DFT results

| Crystal | Case | Method | Bond length from Ru to HS [Å] | Shortest bond distance between ruthenium and an aqua ligand [Å] | Longest Ru–water bond distance [Å] |
|---|---|---|---|---|---|
| aqueous [Ru(HS)(H2O)5]²⁺ | octahedral, doublet; ligand, in any protonation state: sulfide | B3LYP-D4/C-PCM with no outer waters | 2.251 | 2.072 | 2.174 |